DFT results

crystal, space group, system, theory, remark, result
CuSe, "P63/mmc, #194", relaxed from the NiAs structure type, MACE-MPA-0 (machine-learned potential), doubtful: it includes the strain energy of another functional's geometry, structural energy difference relative to the P63/mmc form 76.66 meV atom⁻¹
HfZr3O8, "Amm2, #38", ε_biax = +1.5% in the (001) plane, PET-MAD-S 1.6 (machine-learned potential), -, volume 12 A^3/atom
TiSi2O6, "C222, #21", +1.5% shear deformation between [001] and [100], HSE06, -, calculated lowest direct bandgap 5.947 eV
Sb2STe2, R3m, -, GW (G0W0@PBE), -, calculated lowest direct bandgap 0.610 eV